{"formula": "MnS", "sg": "No. 166", "case": "C_i⁰ defect, calculated in a cell of 28 atoms", "xc": "DFT-PBE", "remark": "doubtful", "maximum atom-resolved spin moment [μB]": 4.126}
{"formula": "MoTiSe2Te2", "sg": "P3m1", "case": "neutral Te-on-Se antisite (next to 3 Mo), 24-atom cell, from the pure elements", "xc": "r²SCAN+D3(BJ)", "formation enthalpy [eV]": 0.52}
{"formula": "B1 CaTe", "case": "(110) surface, 6.7 Å slab", "xc": "hybrid DFT (HSE06)", "computed minimum direct energy gap [eV]": 1.673}
{"formula": "PtIrSi2", "case": "thin (100)-oriented layer, approximately 7 Å thick, indexed in the unit cell of the ordered structure", "xc": "optB88-vdW", "near-Fermi-level density of states (DOS, window half-width ≈ 0.2 eV) [states/eV per atom]": 0.532}
{"formula": "scheelite-type MoPbO4", "case": "(001) surface, 15.4 Å slab", "xc": "RPBE", "EA [eV]": 4.22}
{"formula": "Zn5SSe2Te2", "sg": "No. 160", "case": "(11-20) surface, 6.1 Å slab", "xc": "DFT-PBEsol", "average nearest-neighbor distance [Å]": 2.416, "film thickness measured between the outermost atomic centers [Å]": 4.767, "smallest interatomic separation [Å]": 2.254}
{"formula": "AlSc", "sg": "No. 166", "case": "Fe_Al defect, +4.5% biaxial strain in the (111) plane, 1/16 doping", "xc": "DFT-PBEsol", "near-Fermi-level density of states (DOS, window half-width ≈ 0.4 eV) [states/eV per atom]": 0.591, "DOS spin polarization near E_F [%]": 5.19, "total magnetic moment per cell [μB]": 1.018, "maximum atom-resolved spin moment [μB]": 1.775}
{"formula": "AgHF2", "sg": "R-3m", "case": "neutral F vacancy, 52-atom cell", "xc": "DFT-PBE", "computed maximum gap around the Fermi energy [eV]": 1.270, "computed occupied-unoccupied gap [eV]": 0.098}
{"formula": "periclase (MgO)", "case": "(110) surface, 9.0 Å slab", "lab value": "MgO (Fm-3m): electron affinity = 0.85 eV", "xc": "PBEsol+D3(BJ)", "EA [eV]": 2.32}
{"formula": "ordered TiSi0.75Ge0.25", "sg": "No. 10", "case": "V_Ti⁰ defect (site 1 of 2), pure-element reservoirs, 32-atom supercell", "xc": "MACE-MPA-0 (machine-learned potential)", "remark": "doubtful", "formation enthalpy [eV]": 1.27}
{"formula": "SnCuAg2", "sg": "No. 6", "case": "(010) surface, 20.6 Å slab", "xc": "DFT-PBEsol", "computed energy gap [eV]": 0.00}
{"formula": "Pt2NiCuAl5", "sg": "P3m1", "case": "(11-20) surface, 8.1 Å film", "xc": "DFT-PBE", "computed energy gap [eV]": 0.00}
{"formula": "ZrHfGe2O8", "sg": "No. 89", "xc": "DFT (LDA)", "remark": "doubtful", "effective mass of electrons [m_e]": 1.20}
{"formula": "ordered BaSe1.5S0.5", "sg": "No. 1", "xc": "DFT-PBE", "incompressibility [GPa]": 31}
{"formula": "ordered W0.5Mo0.5", "sg": "No. 67", "case": "(110) surface, 9.0 Å slab", "xc": "EAM (force field)", "γ_surf [J m⁻²]": 2.77}
{"formula": "Sn3S2Se4", "case": "Bi_Sn defect (next to 3 S and 3 Se) in a sheet, 1 out of 9", "xc": "DFT-PBE", "lattice parameter a [Å]": 3.841, "b lattice parameter [Å]": 19.91, "z_max − z_min of the atomic positions [Å]": 3.308, "avg. dopant–NN distance (6 neighbors) [Å]": 2.814, "per-atom area change ΔA/A_0 [%]": 1.140}